Crystal; Case; Method; Remark; Net Bader charge on the cluster [e]; Net Hirshfeld spin moment on the cluster [μB]; Adhesion energy against the free cluster frozen in this shape (positive if bound) [eV]
3-atom titanium cluster supported on hydroxylated α-Al2O3(0001) bearing 15.3 bridging OH per square nanometre; lowest form found, including any reaction with the surface; r2SCAN+rVV10; it reacts with the surface, and a lower structure may well be missing; 4.94; 0.2; 13.22